Simulation summary

[SevenNet-l3i5 (machine-learned potential)] HfNi2Si2 (I4/mmm), Ag substituting for Hf, 1 in 5: substitution energy E_sub = 2.57 eV